Calculated properties

We ran B3LYP-D4/C-PCM with no outer waters on aqueous [B(H3SiO4)(OH)3]⁻ (tetrahedral, singlet, ligand bound by 1 O, protonated at O ×3; ligand, in any protonation state: silicate) and found that its O-H bond distance (most positive H) is 0.968 Å, its E_ZPE is 247.9 kJ mol⁻¹ and its coordination number of B is 4.